Computed values

Q: What does r²SCAN+rVV10 with HSE06 band edges give for the point defect La_Hg in trigonal ordered Hg0.5Cd0.5Te (space group P3m1) (growth conditions giving the lowest defect formation energy)?
A: The formation energy (E_F = E_g/2) is 1.19 eV.